Compound	Space group	Case	Method	Remark	Result	expt.
In5N2As3	Cm	-	HSE06	-	electronic density of states near the Fermi level (within about 0.4 eV) 0.025 states/eV per atom	-
CaH2O2	P-3m1	neutral calcium monovacancy (V_Ca), 45-atom host supercell	r²SCAN	-	total spin moment m_s of the cell 2 μ_B; maximum spin magnetic moment on a single atom 0.110 μ_B	-
SrAs	P-6m2	(11-20)-oriented surface, film thickness 12.0 Å	r2SCAN+SOC	-	E_vac − E_VBM 2.64 eV	-
ordered Ga0.25Al0.75Sb0.25P0.25As0.5	Amm2	-	vdW-DF3-opt2	-	formation energy per atom -0.38 eV/atom	-
CeSi2	I41/amd	(110)-oriented surface, film thickness 7.1 Å	BEEF-vdW	-	calculated E_gap 0.00 eV	bulk CeSi2 (ThSi2 type, I41/amd): band gap 0 eV (a metal, no gap)
Sc4Y2Ge3O2	I4/mmm	neutral hydrogen at an interstitial site (H_i), 33-atom supercell, elemental reference states	HSE06	doubtful: it includes the strain energy of another functional's geometry	formation energy E_f -0.55 eV	-
InIr7	Fm-3m	neutral iridium monovacancy (V_Ir) (next to 2 In and 10 Ir), 32-atom host supercell	optB88-vdW	-	electronic density of states near the Fermi level (within about 0.4 eV) 0.848 states/eV per atom	-
Pd6Cu5Ge	-	(010) film, about 13 Å thick (on the ordered crystal's own axes), with Ni for the outermost Cu	GGA-PBEsol	-	electronic density of states near the Fermi level (within about 0.2 eV) 0.817 states/eV per atom; electron spin polarization in an energy window around E_F -56.83 %; maximum spin magnetic moment on a single atom 0.660 μ_B	-
FrICl2	R-3m	-	GGA-PBEsol	-	calculated E_gap 2.15 eV	-
NbTiCAs	P-3m1	(11-20)-oriented surface, film thickness 8.1 Å	GGA-PBEsol	-	surface energy 2.52 J m-2	-
ordered In0.25Ga0.5Al0.25P0.5As0.5	Fmm2	-	r2SCANh	-	volume 22.6 Å³/atom	-
Ni2P2O7	C2/m	-	GGA-PBEsol	not the ground state	maximum spin magnetic moment on a single atom 1.630 μ_B	-
InHf4C2Sb	-	(11-20) surface slab, thickness ≈ 8 Å, indices referred to the ordered cell	N12	-	electronic density of states near the Fermi level (within about 0.2 eV) 0.541 states/eV per atom	-
AuSrAs	P-6m2	-	HSE06	-	calculated E_gap 0.00 eV	-
Rb3CoH6	Fm-3m	(110) surface, 8.9 Å film	HISS+SOC	-	calculated lowest direct bandgap 3.507 eV	-
corundum-type V2O3	R-3c	(10-11)-oriented surface, film thickness 7.9 Å	BEEF-vdW	doubtful: the cells may be in different spin or electronic states, so their differences needn't come from the stated change	magnetic moment per atom 0.58 μ_B/atom	-